Computed values

According to scalar-relativistic LDA, an isolated pair of neutral H and Pd atoms (lowest electronic state found, relative to the separate atoms) (remark: not checked against measurements) has an interaction potential at an internuclear distance of 0.25 Å of 602.3 eV, an interaction potential at an internuclear distance of 0.3 Å of 412.1 eV, an interaction potential at an internuclear distance of 0.35 Å of 288.4 eV, an interaction potential at an internuclear distance of 0.4 Å of 204.0 eV, an interaction potential at an internuclear distance of 0.45 Å of 145.5 eV and an interaction potential at an internuclear distance of 0.5 Å of 104.7 eV.

According to ωB97M-V//ωB97X-D3(BJ), the gas-phase dissociation TaCl5(OH2)⁻ → TaCl4(OH2)⁻ + Cl (remark: not checked against measurements) has a dissociation energy at 0 K of 4.37 eV.

According to ωB97M-V//ωB97X-D3(BJ), the gas-phase dissociative ionization e⁻ + Ru(allyl)I(CO)3 → Ru(allyl)(CO)3⁺ + I + 2 e⁻ (remark: not checked against measurements) has a reaction threshold energy from thermochemistry at 0 K of 9.04 eV.

According to optB88-vdW//rev-vdW-DF2, adsorbed layer of F atoms on Al-terminated Al3Ti(110) (1.4 nm² cell) (remark: not checked against measurements; the surface itself rearranges; lies above a mixture of thinner and denser layers in rev-vdW-DF2) has a mean energy of formation per adsorbate from F2(g) at 6.4 per nm² of -4.44 eV, a mean energy of formation per adsorbate from F2(g) at 8.6 per nm² of -4.46 eV and a mean energy of formation per adsorbate from F2(g) at 10.7 per nm² of -4.50 eV.

According to r²SCAN, carbon substituting for aluminum neighboring an oxygen self-interstitial in alpha-aluminium oxide (space group R-3c, No. 167) (charge -1) (remark: such values missed their lab check) has an initial-state shift in O 1s core-electron binding energy (ΔCEBE) from its perfect-crystal value, for a single atom 2.6 Å from the defect center of -1.55 eV, an initial-state shift in O 1s core-electron binding energy (ΔCEBE) from its perfect-crystal value, for a single atom 2.9 Å from the defect center of -0.26 eV, an initial-state shift in O 1s core-electron binding energy (ΔCEBE) from its perfect-crystal value, for a single atom 3.3 Å from the defect center of -0.45 eV, an initial-state shift in O 1s core-electron binding energy (ΔCEBE) from its perfect-crystal value, for a single atom 4.2 Å from the defect center of -0.94 eV and an initial-state shift in O 1s core-electron binding energy (ΔCEBE) from its perfect-crystal value, for a single atom 4.6 Å from the defect center of -1.16 eV.

At the r²SCAN level, a Ga atom (bonded to 4 O; 2.93 Å from the defect) at interstitial H (charge -1; as H on metal; nearest metals In at 1.8 Å, In at 2.2 Å, Ga at 2.9 Å, In at 3.0 Å and Zn at 3.7 Å) in amorphous In-Ga-Zn oxide (In:Ga:Zn = 3:1:1) (remark: such values missed their lab check; a learned potential made the glass; usually not the lowest form at this charge; includes a lasting rearrangement of the glass) shows a gallium-71 quadrupolar coupling C_Q of -24.2 MHz and a quadrupole asymmetry parameter η of 0.74.

At the rev-vdW-DF2 level, CCCC(ads) → CCC(ads) + C(ads) on mixed-terminated (Co/Si) CoSi(100) (remark: this method missed its lab check; the surface itself rearranges) shows an activation energy (E_a) relative to the adsorbed reactant state of 0.87 eV.

At the rev-vdW-DF2//r2SCAN+rVV10 level, the reaction Sn (second layer) + Si (top layer) → Sn (top layer) + Si (second layer) (direct exchange between the top two layers; the two bonded atoms swap places directly, with no adatom or vacancy to help) on clean Si(001)-2×1 with +3.0% in-plane biaxial strain (2.51 nm² cell) (remark: not checked against measurements) shows an E_rxn of -0.50 eV and a reaction energy to the product, at the best site found of -0.61 eV.